DFT results

Within MPB, on r²SCAN+rVV10 with the gap of HSE06, Cd2GeS4 in I-4 is found to have a minimum pitch between two waveguides at 1550 nm of 1752 nm.
the magnesium indium gallium sulfide MgInGaS₄ in I4̄, tetragonal was studied in MPB, on r²SCAN+rVV10 with the gap of HSE06, where its minimum pitch between two waveguides at 1550 nm equals 1933 nm.
Within MPB, on r²SCAN with the gap of HSE06, MgBe2Te3 in Cmc21 is found to have a minimum pitch between two waveguides at 1550 nm of 1609 nm.
Within MPB, on r²SCAN with the gap of HSE06, the sodium gallium telluride NaGaTe₂ in I4̄2d, tetragonal is found to have a minimum pitch between two waveguides at 1550 nm of 1567 nm.
Within MPB, on r²SCAN+rVV10 with the gap of HSE06, the calcium magnesium arsenide CaMg₂As₂ in P3̄m1, trigonal is found to have a minimum pitch between two waveguides at 1550 nm of 1311 nm.
Within an index that was given by hand, Cu₂MgGeSe₄ in I4̄2m, tetragonal (gap: HSE06, wavelength: 1550, height: 310) (remark: with an index that was given by hand) is found to have a minimum pitch between two waveguides at 1550 nm of 1200 nm and a max. principal RI (λ = 1550 nm) of 3.04.
Within MPB, on r²SCAN with the gap of HSE06, K2CuAs in Cmcm is found to have a minimum pitch between two waveguides at 1550 nm of 1494 nm.
ScSbS₃ in P2₁/m, monoclinic was studied in MPB, on r²SCAN+rVV10 with the gap of HSE06, where its minimum pitch between two waveguides at 1550 nm equals 1185 nm.
HgCdTeS in I2₁2₁2₁, orthorhombic (gap: G0W0, wavelength: 1550, height: 310) was studied in MPB, on r²SCAN+rVV10 with the gap of G0W0@r²SCAN, where its minimum pitch between two waveguides at 1550 nm equals 1157 nm.
the gallium sulfide GaS in R3m, rhombohedral was studied in MPB, on r²SCAN with the gap of HSE06, where its minimum pitch between two waveguides at 1550 nm equals 1586 nm.
luzonite-type InGa₃N₄ was studied in MPB, on r²SCAN with the gap of HSE06, where its minimum pitch between two waveguides at 1550 nm equals 1803 nm.
argyrodite-type Ag₈SiS₆ in Pna2₁, orthorhombic was studied in MPB, on r²SCAN with the gap of HSE06, where its minimum pitch between two waveguides at 1550 nm equals 1407 nm.
Ag4HgGe2S7 in Cc was studied in MPB, on r²SCAN with the gap of HSE06, where its minimum pitch between two waveguides at 1550 nm equals 1504 nm.
Ag₂ZnSiS₄ in Pc, monoclinic was studied in MPB, on r²SCAN with the gap of HSE06, where its minimum pitch between two waveguides at 1550 nm equals 1756 nm.
the gallium aluminum antimonide GaAlSb₂ in R3m, rhombohedral was studied in MPB, on r²SCAN with the gap of HSE06, where its minimum pitch between two waveguides at 1550 nm equals 969 nm.
chalcopyrite BeGeP₂ was studied in MPB, on r²SCAN with the gap of HSE06, where its minimum pitch between two waveguides at 1550 nm equals 1176 nm.
KGaTe2 in I-42d was studied in MPB, on r²SCAN with the gap of HSE06, where its minimum pitch between two waveguides at 1550 nm equals 1535 nm.
Within MPB, on r²SCAN with the gap of HSE06, the silver indium gallium telluride Ag₂InGaTe₄ in I4̄, tetragonal is found to have a minimum pitch between two waveguides at 1550 nm of 1195 nm.
Within MPB, on r²SCAN with the gap of HSE06, AgZn2InS4 in I-42m is found to have a minimum pitch between two waveguides at 1550 nm of 1740 nm.
Within MPB, on r²SCAN+rVV10 with the gap of HSE06, the silver magnesium indium selenide AgMg₂InSe₄ in I4̄2m, tetragonal is found to have a minimum pitch between two waveguides at 1550 nm of 1781 nm.
Within MPB, on r²SCAN with the gap of HSE06, In₂CS in I4̄2d, tetragonal is found to have a minimum pitch between two waveguides at 1550 nm of 1354 nm.
Within MPB, on r²SCAN with the gap of HSE06, the magnesium carbide Mg₂C₃ in C2/m, monoclinic is found to have a minimum pitch between two waveguides at 1550 nm of 1285 nm.